First-principles data

Compound, System, Functional, Remark, Result
a free-standing (001) film of 7 cation layers cut from polar orthorhombic (Pca21) HfO2, "polar axis c, bare, faces named by its polarization as cut", r2SCAN+rVV10, "not checked against measurements; the film left that phase as it relaxed, and what it became depends on the search; the k-mesh can miss a band edge", ionization energy at the positive polar face 7.44 eV; ionisation energy at the polarisation's negative face 7.50 eV; depth of the conduction band minimum below the vacuum level of the positive polar face 3.21 eV; electron affinity E_vac − EC on the side with negative bound polarization charge 3.27 eV; calculated E_gap (counting any surface states) 4.23 eV
a free-standing (110) film of 8 cation layers cut from monoclinic (P21/c) ZrO2, "2×1 cell, bare", one-shot HSE06 on r2SCAN+rVV10 orbitals and geometries, not checked against measurements; the k-mesh can miss a band edge, ionization energy averaged over both surfaces 6.79 eV; E_vac − E_CBM averaged over both faces 1.46 eV; calculated E_gap (counting any surface states) 5.33 eV
"freestanding Hf0.5Zr0.5O2 membrane with (101) faces and 6 cation layers, derived from the polar oIII polymorph (Pca2_1)", "polar axis c, Hf and Zr in alternate planes, with 3 H2O taken up on each face and 1 × (H⁺ taken off on the positive face and H⁺ added on the negative face) per 37 Å² cell", r2SCAN+rVV10, the same calculation in HSE06 missed its lab check; sensitive to the arrangement of H; the k-mesh can miss a band edge, ionization energy from the bulk VBM at the positive polar surface 6.80 eV; ionization energy from the bulk VBM at the negative polar surface 5.54 eV